{"formula": "ZnCr4Se8 (zinc chromium selenide)", "sg": "F-43m", "xc": "DFT-r2SCAN", "average Bader charge of Zn [e]": 0.81, "average Bader charge of Cr [e]": 1.24, "average Bader charge of Se [e]": -0.72}
{"formula": "NiPdSn intermetallic", "sg": "P2_1/m", "xc": "DFT-r2SCAN", "average Bader charge of Ni [e]": -0.15, "average Bader charge of Pd [e]": -0.44, "average Bader charge of Sn [e]": 0.59}
{"formula": "TiVPtZn intermetallic", "sg": "F-43m", "xc": "DFT-r2SCAN", "average Bader charge of Ti [e]": 1.35, "average Bader charge of V [e]": 0.71, "average Bader charge of Pt [e]": -2.06, "average Bader charge of Zn [e]": 0.01}
{"formula": "Sc2Fe5C4 (scandium iron carbide)", "sg": "Fmmm", "xc": "DFT-r2SCAN", "average Bader charge of Sc [e]": 1.54, "average Bader charge of Fe [e]": 0.43, "average Bader charge of C [e]": -1.31}